La₂Cu₃Si (101̄0) surface (space group P6₃/mmc), thickness t = 4.8 Å by vdW-DF-cx (remark: doubtful: it includes the strain energy of another functional's geometry) => specific surface energy 1.5 J/m2
Cu2SnP2 (space group P-3m1), (10-11) surface, 11.8 Å film by LDA (remark: doubtful: it includes the strain energy of another functional's geometry) => specific surface energy 0.7 J/m2